formula	space group	case	theory	remark	result
NiPdAs	P31m, No. 157	neutral Ni vacancy, supercell size: 27 atoms	PBE	-	electronic density of states near the Fermi level (within about 0.4 eV) 0.586 states/eV per atom
MoH	P4_2/mmc, No. 131	F on the H site, doped with 12.5% fluorine	PBE	-	electronic density of states near the Fermi level (within about 0.4 eV) 0.486 states/eV per atom
NbHfN2	P3m1, No. 156	-	PBE	doubtful: the average over energy may be far from the value at the Fermi level itself, and can even change the other way	electronic density of states near the Fermi level (within about 0.4 eV) 0.348 states/eV per atom
NbWMo2S8	Pmm2	-	PBE+D3(BJ)	-	electronic density of states near the Fermi level (within about 0.4 eV) 0.227 states/eV per atom
NbTiCN	P-1, No. 2	neutral N vacancy (next to 2 Nb and 4 Ti), supercell size: 32 atoms	r²SCAN+D3(BJ)-ATM	-	electronic density of states near the Fermi level (within about 0.4 eV) 0.356 states/eV per atom
Si7C6Ge	Cm, No. 8	-	r2SCAN	-	electronic density of states near the Fermi level (within about 0.4 eV) 0.065 states/eV per atom
tantalum disulfide	-	In on the Ta site in a sheet, doped with 25% indium	r2SCAN	-	electronic density of states near the Fermi level (within about 0.4 eV) 0.364 states/eV per atom
Ta4GeC3	P-43m, No. 215	neutral Ta vacancy, supercell size: 64 atoms	TPSS	-	electronic density of states near the Fermi level (within about 0.4 eV) 0.423 states/eV per atom
Si6GeCSn4	C2, No. 5	-	PBE	-	electronic density of states near the Fermi level (within about 0.4 eV) 0.104 states/eV per atom; alloy formation enthalpy from the Imm2 parent compounds Si3GeSn2 and Si3CSn2 -25.85 meV per atom
ReMoS4	-	2D sheet	r2SCAN	-	electronic density of states near the Fermi level (within about 0.4 eV) 0.384 states/eV per atom
Zn3Ni3Ge2	Pmm2, No. 25	Si on the Ge site (site 1 of 2), doped with 25% silicon	vdW-DF2	-	electronic density of states near the Fermi level (within about 0.4 eV) 0.407 states/eV per atom
Ti3GaBe2	P-3m1, No. 164	neutral Be-on-Ti antisite (next to 6 Be, 2 Ga and 6 Ti), supercell size: 36 atoms	r2SCAN	-	electronic density of states near the Fermi level (within about 0.4 eV) 0.577 states/eV per atom